DFT results

Within RPBE//rev-vdW-DF2, SiFI2 on Si-terminated ZrSi2(021) (cell axes c < a < b) (remark: the same calculation in rev-vdW-DF2 missed its lab check) is found to have a formation energy relative to HF(g), SiH4(g), HI(g) and H2(g) of -2.52 eV.

RhO(CH2CHCH2) adsorbed on Rh(100) was studied in r2SCAN+rVV10//rev-vdW-DF2 (remark: the same calculation in rev-vdW-DF2 missed its lab check), where its E_form using solid Rh and CH4, H2O and H2 gases as references equals 2.69 eV.

Ga on Si's site near the interface of amorphous SiO2 on amorphous InGaZnO4 (0.1 Å into the amorphous SiO2 from interface 1, at a site bonded to 4 O, Fermi level at the VBM of amorphous InGaZnO4, against α-Ga and Si) was studied in HSE06 (remark: one site in one model; not converged with the cell's size; a hybrid's energy for a metal is a doubtful reference; not checked against measurements), where its defect formation energy in charge state +1 equals 4.88 eV.

Within optB88-vdW//rev-vdW-DF2, NH2(ads) on Ir(211) with an initial EtCp coverage of 1.6 per nm² (1.82 nm² cell) (remark: the same calculation in rev-vdW-DF2 missed its lab check on clean surfaces) is found to have an E_form using NH3 gas and H2 gas as references of -1.10 eV.

Within HISS, In on Al's site near the interface of amorphous Al2O3 on amorphous InGa3Zn2O8 (2.3 Å into the amorphous Al2O3 from interface 2, at a site bonded to 4 O, Fermi level at the VBM of amorphous InGa3Zn2O8, against tetragonal In and fcc Al) (remark: one site in one model; a hybrid's energy for a metal is a doubtful reference; not checked against measurements) is found to have a defect formation energy in charge state +2 of 1.08 eV, a defect formation energy in charge state +1 of 2.95 eV and a defect formation energy in charge state 0 of 4.51 eV.

atomic hydrogen on the Si-terminated (011) surface of PtSi (lattice axes b < a < c), precovered with 5.1 CH3 per nm² (1.58 nm² cell) was studied in r2SCAN+rVV10//rev-vdW-DF2 (remark: the same calculation in rev-vdW-DF2 missed its lab check on clean surfaces), where its H2(g)-referenced formation energy equals -0.01 eV and its adsorption energy penalty vs. the clean surface (positive = weaker binding) equals 0.81 eV.

In-site W near the a-HfO2/a-In3GaZn2O8 interface (0.7 Å into the amorphous In3GaZn2O8 from interface 2, at a site bonded to 6 O, Fermi level at the VBM of amorphous In3GaZn2O8, against bcc W and tetragonal In) was studied in HISS (remark: one site in one model; not converged with the cell's size; a hybrid's energy for a metal is a doubtful reference; not checked against measurements), where its defect formation energy in charge state +2 equals -6.28 eV.

Within r2SCAN+rVV10//rev-vdW-DF2, CH3O adsorbed on Ru(10-15) precovered with 1.2 dmpd per nm² (1.69 nm² cell, dmpd: 2,4-dimethylpentadienyl) (remark: the same calculation in rev-vdW-DF2 missed its lab check on clean surfaces) is found to have an E_form (ref. CH4(g), H2O(g), H2(g)) of 0.08 eV.

adsorbed SiH3SiH2 on Si-terminated NbSi2(10-12) carrying 5.2 pre-adsorbed I per nm² (1.53 nm² cell) was studied in r2SCAN+rVV10//rev-vdW-DF2 (remark: the same calculation in rev-vdW-DF2 missed its lab check on clean surfaces; the layer rearranges into a higher form than its reference, and a lower one may exist), where its E_form using SiH4 gas and H2 gas as references equals -0.71 eV.

Within rev-vdW-DF2, SiCl3 adsorbed on Ni-terminated δ-Ni2Si(100) (axes b < a < c) precovered with 5.7 SiCl per nm² (1.05 nm² cell) (remark: this method missed its lab check on clean surfaces; the layer rearranges into a higher form than its reference, and a lower one may exist) is found to have an E_form (ref. HCl(g), SiH4(g), H2(g)) of -2.77 eV and an adsorption energy penalty vs. the clean surface (positive = weaker binding) of 1.20 eV.

Ta(HI)(NH)I4 adsorbed on the N termination of epsilon-TaN(10-11) was studied in r2SCAN+rVV10//rev-vdW-DF2 (remark: the same calculation in rev-vdW-DF2 missed its lab check; some starts fell apart, so it may be short-lived), where its E_form using solid Ta and HI, NH3 and H2 gases as references equals -7.82 eV.

V_Ag⁰ in silver [#225] was studied in optB86b-vdW on r2SCAN geometries (remark: not checked against measurements), where its energy of formation equals 0.95 eV.